First-principles data

alpha-alumina, Pt substitutional on Al, +2 charge state, S = 1/2, symmetry close to C1 | DD-PBE0 on HSE06 geometries | sum of Al atomic spin populations 0.00 electrons | sum of O atomic spin populations 0.62 electrons | sum of Pt atomic spin populations 0.38 electrons
aluminum nitride (AlN), O–Ge defect pair (O_N–Ge_Al), -1 charge state, S = 1/2, symmetry close to C1 | r2SCAN on HSE06 geometries (remark: this charge is never the stable one) | sum of Al atomic spin populations 0.30 electrons | sum of Ge atomic spin populations 0.33 electrons | sum of N atomic spin populations 0.34 electrons | sum of O atomic spin populations 0.02 electrons